Calculated properties

Task: estimate the r2SCAN result for Na3CuTa3NbO12 (#146).
Answer: volume 11.6 Å³ per atom

Q: What does r2SCAN give for the (001) face of orthorhombic praseodymium aluminate?
A: The surface energy is 1.78 J m-2.

Task: estimate the HSE06 result for Rb2PdGeO4 (#2).
Answer: calculated band gap Eg 3.19 eV

Q: What does r2SCAN+rVV10 give for CrTiMoO8 (#11)?
A: The total magnetic moment per atom is 0.00 μ_B/atom.

Task: estimate the r2SCAN result for MnSc14HfO24 (P-1).
Answer: volume 12.0 Å³ per atom

Q: What does r2SCAN, against HSE06's band edges give for a substitutional phosphorus impurity at the sulfur site (P_S) in SrCuZnGaSe2S2 (#144)?
A: The depth of the donor charge transition level from the CBM is 2.47 eV, the acceptor ionisation energy (EA − EV) is 0.83 eV, the deepest defect level measured from the nearest band edge is 0.83 eV, the acceptor PL peak energy is 1.44 eV and the classical energy barrier to non-radiative capture at the defect is 2.46 eV.

Q: What does r2SCAN+rVV10 give for CsKSi2 (C2/c)?
A: The theoretical density is 2.71 g/cm^3, the energy above the convex hull of competing phases is 21 meV/atom and the cohesive energy is 2.98 eV atom⁻¹.

Task: estimate the r2SCAN result for Ni5Al6 (Immm).
Answer: enthalpy of formation -0.64 eV atom⁻¹

Q: What does r2SCAN+rVV10 give for TlRaBiTeO6 (#216)?
A: The enthalpy of formation is -1.65 eV atom⁻¹.

Task: estimate the r2SCAN result for Sc8Hf2N9 (#2).
Answer: enthalpy of formation -2.07 eV atom⁻¹

Q: What does r2SCAN give for NdNi4In (#216)?
A: The theoretical density is 9.23 g/cm^3, the energy above the convex hull of competing phases is 18 meV/atom and the total density of states (TDOS) at EF is 0.61 per eV per atom.

Q: What does r2SCAN, with faces that a learned potential relaxed and DFT didn't give for Zr6MnBi2 (#189) (face: (0 0 1))?
A: The 5 nm particle formation energy from slabs optimized with a machine learning potential rather than DFT is -0.066 eV atom⁻¹.